| Crystal | Space group | Functional | Remark | Mixing enthalpy (reference states: Pb and Zn, both in space group Fm3̄m) [meV per atom] |
|---|---|---|---|---|
| Zn-Pb compound Zn₃Pb | Pm3̄m, No. 221 | GGA-PBE | doubtful: the cell and its end members may not have kept one structure | 186.7 |